{"formula": "BiSn2SbSe2S3", "sg": "Cm", "xc": "r²SCAN", "mixing energy relative to Sn2BiSbSe5 and Sn2BiSbS5 in the Cm structure [meV atom⁻¹]": 1.886}